Calculated properties

Q: What does ωB97X-D3(BJ) give for gaseous Y(NEtMe)2(OH)⁻ (doublet, anion of: bis(ethylmethylamido)(hydroxo)yttrium)?
A: The Y–N distance (center to ligand) is 2.215 Å, the yttrium–oxygen distance is 2.065 Å, the angle subtended at Y by two N atoms is 107 degrees, the smallest angle between Y–N and Y–O bonds at the same Y atom is 105 degrees and the max. bond angle N-Y-O is 113 degrees.

Task: estimate the r2SCAN+rVV10 result for the ligand transfer F* + SiCl3(CH3) → Cl* + SiFCl2(CH3), which hands Cl to a top Hf atom (originally bonded to 6 F) on HfF4(100) (lateral cell area of 1.52 nm²).
Answer: interatomic Cl-Hf distance in the activated complex (bond made by the reaction) 2.52 Å, interatomic Si-F distance in the activated complex (bond made by the reaction) 1.99 Å, r(Si-Cl) at the TS, bond broken 2.39 Å, r(F-Hf) at the TS, bond broken 2.06 Å and ν_imag of the transition state (lower bound) 102 1/cm

Task: estimate the result of a mean-field microkinetic model on optB88-vdW//rev-vdW-DF2 (worse than guessing on published processes) for the Pt(acac)2–NH3–H2 thermal ALD process for Pt on Pt(111) (doses: 10 Pa for 2 s then 100 Pa for 10 s then 100 Pa for 10 s, with 5 s purges, acac: acetylacetonate) (remark: this model missed its lab check; the model has no sink for the precursor's carbon, so any that stays limits growth; self-limited growth, with solid C favoured).
Answer: net growth per cycle of platinum at a deposition temperature of 100 °C 1.8 atoms/nm² and net growth per cycle of platinum at a deposition temperature of 200 °C 1.6 atoms/nm²

Task: estimate the HSE06 on r2SCAN geometries result for an O atom (bonded to 1 Ga and 2 Zn; 3.34 Å from the defect) at an O vacancy holding one H (charge -1; as H on metal; the missing O was bonded to 2 Ga and 1 Zn; nearest metals Ga at 1.2 Å, Ga at 1.7 Å, Zn at 2.7 Å, Ga at 3.5 Å and Zn at 3.6 Å) in amorphous gallium-zinc oxide (1:1 Ga:Zn) (remark: such values missed their lab check; a learned potential made the glass; metals trap two of the electrons).
Answer: ¹⁷O C_Q 4.85 MHz

Q: What does r2SCAN on PBEsol geometries give for random substitution of aluminum by hafnium in tetragonal CuAl2 (I4/mcm) (c = 11.9/100 per lattice site, or 18% relative to Al sites only)?
A: The N(EF) is 0.38 states/(eV atom).

Q: What does LAK on r2SCAN geometries give for an O atom (bonded to 2 Ga and 1 Zn; to 2 Ga and 2 Zn without the defect; 2.44 Å from the defect) at an O vacancy with one H 3.7 Å away (charge -1; as H on metal; the missing O was bonded to 1 In, 1 Ga and 2 Zn; the metals nearest to the vacant site are Zn at 1.6 Å, In at 2.0 Å, In at 2.2 Å, Zn at 2.3 Å and Ga at 3.0 Å) in amorphous In-Ga-Zn-O (In:Ga:Zn = 4:2:3) (remark: such values missed their lab check; a learned potential made the glass; it may ionize in a larger cell; metals trap two of the electrons, and in HSE06 such forms are almost never as stable as charge +1)?
A: The ¹⁷O C_Q is 4.44 MHz.

Task: estimate the r2SCAN ΔSCF on r2SCAN+rVV10 geometries result for a C atom (bonded to 3 H and C; one of 2 alike) of intact adsorbed iPrOH on La2O3(0001) (hexagonal, hydroxylated, 10.0 OH/nm²) (adsorbed at a surface density of 0.83 × 10¹⁴ per cm²) (remark: not checked against measurements; one of several forms of this termination; the surface is metastable, as it has a lower form).
Answer: initial-state part of the C 1s shift (relative to C bonded to 3 H and C in gaseous iPrOH, a mean over 2 such atoms) -0.22 eV

Task: estimate the r2SCAN+rVV10 result for the etch step CF3I(g) → CF3 (on 1 O) + I (on 2 Ga), with the surface's Ga-O formed, and Ga-O and Ga-O parted (CF3I breaking its C-I bond) on bare β-Ga2O3(010) slab (periodic slab with a lateral area of 1.37 nm²) (remark: the surface is metastable, as it has a lower form; charges from the smooth valence density).
Answer: QTAIM charge of the reacting Ga atom in the transition state 1.76 e, QTAIM charge of the reacting O atom in the transition state -1.18 e, QTAIM charge of the reacting C atom in the transition state 2.26 e and QTAIM charge of the reacting I atom in the transition state -0.18 e

Task: estimate the HSE06 (partly with r2SCAN force constants) + T-matrix and Boltzmann transport result for the Li_C defect in zinc-blende SiC (1 × 10²⁰ defects per cm³ in the +1 charge state, 2 unpaired spins each, lithium displaced to an interstitial-like position next to its vacated site, excluding scattering by free carriers) (remark: the same calculation in r2SCAN missed its lab check on dopants that give free carriers; the defect's scattering is probably a little low; leaves out scattering by the defect's spin or reorientation; from a small supercell, whose images affect the defect strongly; rough, as a distortion around the defect is nearly unstable).
Answer: mean phonon-defect scattering rate τ⁻¹ at 2 THz from the force-constant perturbation VK alone 1100 ns⁻¹, mean phonon-defect scattering rate τ⁻¹ at 3 THz from the force-constant perturbation VK alone 71 ns⁻¹, mean phonon-defect scattering rate τ⁻¹ at 4 THz from the force-constant perturbation VK alone 230 ns⁻¹, mean phonon-defect scattering rate τ⁻¹ at 6 THz from the force-constant perturbation VK alone 190 ns⁻¹, mean phonon-defect scattering rate τ⁻¹ at 8 THz from the force-constant perturbation VK alone 160 ns⁻¹ and mean phonon-defect scattering rate τ⁻¹ at 12 THz from the force-constant perturbation VK alone 150 ns⁻¹

Task: estimate the HISS result for a V_O–H complex near the o-Hf0.5Zr0.5O2(100)/a-SiO2 interface (0.7 Å deep in the o-phase Hf0.5Zr0.5O2, relative to interface 1) (remark: one site in one model; the defect moves or rebonds away from this site; the passivant doesn't stay bonded at the defect; includes a wider rearrangement of the stack; its depth differs with its charge; not checked against measurements).
Answer: defect passivation reaction energy, H2 molecule chemical-potential reference, exothermic negative, EF at midgap of orthorhombic Hf0.5Zr0.5O2 -0.81 eV

Q: What does PBEsol on HSE06 geometries give for a nearest-neighbor N_Ge–Ga_Ge pair in diamond-cubic Ge (Fd-3m) (at the measured lattice, charge -1, spin 1/2, about C3v symmetry, nucleus: Ga with 1 N at 2.14 Å and 3 Ge at 2.48 Å, part of the defect, 3.4 Å from the atom with the most spin) (remark: the cell is far too small for this state; sensitive to the k-mesh; rough, as it's sensitive to the k-mesh; the isotropic part lacks core polarization)?
A: The Fermi contact term for ⁶⁹Ga is -3.83 MHz and the dipolar hyperfine coupling T(⁶⁹Ga) (A∥ = A_iso + 2T) is 4.17 MHz.

Q: What does LAK with a full core hole on r2SCAN geometries give for an O atom (neighbours Zn at 2.01 Å (which has 5 O), In at 2.13 Å (5 O), In at 2.15 Å (6 O), In at 2.55 Å (5 O)) in amorphous In-Ga-Zn-O (In:Ga:Zn = 5:1:6) (non-defective cell, melt-quench realization 6, spectrum broadened by 1 eV, photon energies calibrated using the experimental ZnO peak) (remark: such values missed their lab check; a learned potential made the glass)?
A: The leading-edge position of the O K-edge XAS at σ_abs = 0.25 Mb is 531.64 eV, the E_centroid (O K-edge XAS, 528–548 eV) is 538.02 eV, the O K-edge XANES peak energy (peak 1 of 3) is 533.5 eV, the hν at the 2nd of 3 O K-edge absorption maxima is 537.2 eV and the E_peak (O K-edge absorption, peak 3 of 3) is 539.3 eV.